Computed values

DFT (r2SCAN) run on regular Si–O bond near the interface between amorphous SiO2 and amorphous HfO2 on top of it, 1.3 Å into the amorphous SiO2 from interface 1, total charge 0, reaction: Si-O + HF → Si-F + H-O (remark: one path at one site in one model; an end point may not be fully relaxed; more than one step, with one saddle converged; not checked against measurements) finished: energy of the transition state relative to the neutral site alone and HF in the gas = 1.21 eV
r2SCAN+rVV10 run on regular Hf–O bond near the interface between amorphous InGaZn4O7 and amorphous HfO2 on top of it, 1.7 Å into the amorphous HfO2 from interface 2, total charge 0, reaction: among the atoms of Hf-O + HF, a step that breaks In-F, Zn-F, Hf-O, Hf-O and O-H and forms Zn-O, O-H, Hf-F and Hf-F (remark: one path at one site in one model; a more direct path may be much lower; may include a change elsewhere in the stack; not checked against measurements) finished: energy of the transition state relative to the neutral site alone and HF in the gas = 1.13 eV
HISS run on regular Al-O bond near the interface of Al2O3 on GaN(0001), 1.6 Å into the amorphous Al2O3 from interface 1, the Ga face, (0001), of GaN against Al2O3, total charge 0, reaction: among the atoms of Al-O + HF, a step that breaks O-Al, Al-O and O-Al and forms Ga-O, O-Al, O-Al, O-Al, Al-O and Al-F (remark: one path at one site in one model; a more direct path may be much lower; not checked against measurements) finished: energy of the transition state relative to the neutral site alone and HF in the gas = 1.33 eV
hybrid DFT (HSE06) run on near-interface V_O in a HfO2/SiO2/Si(001) heterostructure, 0.3 Å into the Si from interface 1, the upper (001) face of Si against SiO2, total charge 0, reaction: Si-Si + HF → Si-F + H-Si (remark: one path at one site in one model; more than one step, with one saddle converged; not checked against measurements) finished: energy of the transition state relative to the neutral site alone and HF in the gas = 1.69 eV